| formula | space group | system | method | remark | result |
|---|---|---|---|---|---|
| Ag_Si in Mo₃Si(110) (Si termination, depth 3.2 Å) | - | - | rev-vdW-DF2 | - | Ag height above the topmost atoms of the clean surface -3.21 Å; Ag displacement from the ideal lattice site 0.03 Å; shortest Ag–Mo distance 2.70 Å; Bader effective charge of Ag -0.68 e; maximum host-atom displacement 0.09 Å |
| gas-phase reaction Si(nPr)F3 → SiHF3 + propene | - | - | transition-state theory on ωB97M-V//PBE0-D3(BJ) | not checked against measurements | log10(k∞/s⁻¹) at 200 °C -23.2; log10(k∞/s⁻¹) at 300 °C -16.8; log10(k∞/s⁻¹) at 400 °C -12.3 |
| amorphous InGaZnO_x (In/Ga/Zn molar ratio 3/1/2) | - | O atom (bonded to 2 In and 2 Zn; 3.77 Å from the defect) at interstitial H (charge +1; as a hydroxyl; nearest metals In at 2.6 Å, In at 2.6 Å, In at 2.7 Å, Ga at 2.8 Å and Ga at 2.9 Å) | LAK on r2SCAN geometries | such values missed their lab check; a learned potential made the glass | nuclear quadrupole coupling constant C_Q of ¹⁷O -2.24 MHz |
| a-InGaZnO₄ (low density, 4.75 g/cc) | - | O atom (bonded to 1 In, 1 Ga and 1 Zn; to 1 In, 1 Ga and 2 Zn without the defect; 2.38 Å from the defect) at an O vacancy (charge +2; the missing O was bonded to 2 In and 1 Zn; nearest metals In at 2.5 Å, Zn at 2.6 Å, In at 2.7 Å, Ga at 3.3 Å and Ga at 3.6 Å) | DFT-r2SCAN | such values missed their lab check; a learned potential made the glass; the structure isn't a minimum in HSE06; includes a lasting rearrangement of the glass | nuclear quadrupole coupling constant C_Q of ¹⁷O 4.13 MHz; η (EFG) 0.19 |
| parallel-stacked 3-layer WS₂ with an AbA BcB AbA sequence | - | stacking written from the bottom layer up, anion sites capitalized, field-effect doping with two symmetric gates, 300 K electronic temperature, no relaxation upon doping, top vacuum referenced to bottom vacuum, both extrapolated to the midpoint between the two surface atomic planes | rev-vdW-DF2 | the same calculation in r2SCAN+rVV10 missed its lab check | ΔV at nh = 3×10¹³ cm⁻² 0.0 mV; ΔV at nh = 1×10¹³ cm⁻² 0.0 mV; ΔV at nh = 0.3×10¹³ cm⁻² 0.0 mV; built-in potential step without free carriers 0.0 mV; potential step at an electron density of 0.3×10¹³ cm⁻² 0.0 mV; potential step at an electron density of 1×10¹³ cm⁻² 0.0 mV |
| isolated neutral Pd–I diatomic system | - | lowest state found, referenced to the free atoms | scalar-relativistic LDA | not checked against measurements | pair potential V(r) at r = 0.35 Å 9068.4 eV; pair potential V(r) at r = 0.4 Å 6279.8 eV; pair potential V(r) at r = 0.45 Å 4548.9 eV; pair potential V(r) at r = 0.5 Å 3380.4 eV; pair potential V(r) at r = 0.6 Å 1917.0 eV; pair potential V(r) at r = 0.7 Å 1105.3 eV |
| a free-standing (111) film of 3 cation layers cut from polar orthorhombic (Pca21) ZrO2 | - | polar axis c, with 4 × (O replaced by 2 F) on each face per 46 Å² cell | r2SCAN on r2SCAN+rVV10 geometries | not checked against measurements; includes the effect of the field from its faces' net charge; it may have no barrier to the lower form; only metastable | excess energy normalised to surface area, averaged over both sides, taking the crystal and free HF and H₂O at 0 K as zero -1.106 J m⁻²; excess energy over the bulk monoclinic (P21/c) polymorph and free HF and H₂O molecules at 0 K -476.4 meV per cation; ΔE per O → 2 F exchange vs. the bare slab (HF in, H₂O out, negative if favorable) -1.712 eV |
| BPSG oxide with atomic ratios B/Si = 3/14 and P/Si = 2/14 (simulation cell Si₂₈B₆P₄O₇₅) | - | reaction Si-O + H2O → Si-OH + H-O of one molecule with one Si-O bond, IS, molecule beside a single 1.62 Å bond chosen for low ETS, 4 O around the attacked Si and 2 Si around the leaving O, whose other bond lies at 144° to this one | r2SCAN+rVV10 | the glass is a bond-switching model | Si(attacked)–O(leaving) distance 1.62 Å; distance between the attacked Si and the O of the molecule 3.73 Å; distance between the attacking molecule's oxygen and the transferring hydrogen 0.97 Å; separation between the departing oxygen and the hydrogen being transferred 3.44 Å |
| otherwise H-passivated Si(001)-(2×1) surface | - | band of the rock of GeH3 bonded to Ge (2 modes per cell) at the reacting site after the step GeH4(g) → GeH3* + H* (at the two atoms of one dimer (bare Ge and bare Ge)), simulation cell of 2.4 nm² | DFT-PBEsol | not checked against measurements; the product may have lower forms; rough, from few k-points | integrated IR absorption intensity per cell, summed over both in-plane polarisations 5.4 km/mol |
| tetragonal germanium oxide | - | V_Ge–Hᵢ center, charge -2, spin 1/2, about Cs symmetry, nucleus: O with 2 Ge at 1.78 Å, 2.79 Å from the atom with the most spin, mean of 2 alike | PBEsol on HSE06 geometries | the sign means little, as η is near 1 | eQV_zz/h at the ¹⁷O nucleus -5.99 MHz |
| amorphous gallium zinc oxide (Ga:Zn = 1:1 in atomic ratio) with interstitial fluorine | - | fluoride when the charge is -1, with F bonds of 1.96 Å to Zn, 1.98 Å to Ga and 2.22 Å to a second Zn, Fermi level at the CB minimum, μ_F taken from ½F₂ | DFT-r2SCAN | a learned potential made the glass; not checked against measurements; one site in one model | E_form, charge state -1 -3.15 eV |
| C | Fd-3m | Cu on C's site, charge -2, spin 1/2, about Cs symmetry, nucleus: C with 4 C at 1.52 to 1.55 Å, 3.88 Å from the atom with the most spin | DFT-HSE06 | - | carbon-13 contact hyperfine coupling 8.44 MHz; ¹³C anisotropic hyperfine parameter b (A∥ = a + 2b) 0.98 MHz; spin-up minus spin-down electron count in the atom's Voronoi cell 0.007 electrons; s-orbital spin population in the atom's PAW sphere 0.001 electrons; p-projected spin magnetization within the atom's PAW sphere 0.004 electrons |
| hydroxylated monoclinic HfO₂(001) surface (7.6 bridging OH/nm²) | - | N atom (in C6H17HfN2O; bonded to 2 C and Hf; one of 2 alike) of the adsorbed product of the step O-Hf(NEtMe)3* + H2O → O-Hf(NEtMe)2(OH)* + HNEtMe (earlier: Hf(NEtMe)4 binds at O-H and loses NEtMe as HNEtMe), at a coverage of 0.95/nm² | r2SCAN on r2SCAN+rVV10 geometries | the product may have lower forms | ground-state q_Bader(N) -1.29 e; final-state partial charge on N from Bader analysis, including the charge of the core hole -1.21 e; extra electrons in the adsorbate's Bader volumes with the core hole relative to the ground state (overestimate of charge transfer) 0.16; difference between the highest and lowest initial-state N 1s shifts of like atoms 0.19 eV |
| zinc-blende gallium(III) arsenide | - | K_Ga, charge state -2, off-center K, free-carrier scattering neglected, defect concentration 1×10²⁰ cm⁻³ | PBEsol (partly with r2SCAN force constants) + T-matrix and Boltzmann transport | the same calculation in r2SCAN missed its lab check on dopants that give free carriers; the defect's scattering is probably a little low; from a small supercell, whose images affect the defect strongly; rough, as an atom is too loosely held to be harmonic | phonon heat conductivity at a temperature of 200 K 16.7 W/mK; phonon heat conductivity at a temperature of 400 K 10.4 W/mK; phonon heat conductivity at a temperature of 600 K 7.76 W/mK |
| gas-phase dissociative ionization e⁻ + IrCp(CO)(py) → IrCp(py) + CO⁺ + 2 e⁻ | - | py: pyridine | ωB97M-V//ωB97X-D3(BJ) | not checked against measurements | thermodynamic threshold energy at 0 K 15.22 eV |
| Ge(100)-(2×1) surface made up of H–Ge–Ge–SH dimers with all SH groups on one side of the row | - | band of the torsion of SH bonded to Ge (one mode per cell), simulation cell of 1.3 nm² | DFT-PBEsol | - | harmonic wavenumber 350 1/cm |